First-principles data

formula, symmetry, theory, remark, result
RbLiScF5, C2/c, r²SCAN shifted to the HSE06 gap, -, principal refractive index at 589 nm (axis inclined 12° to c) 1.40; refractive index n at 36° from [100] (λ = 589 nm) 1.42; refractive index along the b axis at 589 nm 1.43
Pr2Cu2O2TeSe, P4mm, r²SCAN, 4f levels left out, theoretical Eg^dir 1.66 eV; theoretical band-gap energy (incl. SOC) 1.53 eV; theoretical spin-orbit-corrected direct band-gap energy 1.53 eV